Calculated properties

At the r²SCAN level, SrPuF6 [Fm-3m] (remark: the magnetic order is undecided) shows a largest atomic moment of 3.56 μB, a magnetisation of 0.25 T and a lead of parallel spins over the best other order of 0.0 meV per magnetic atom.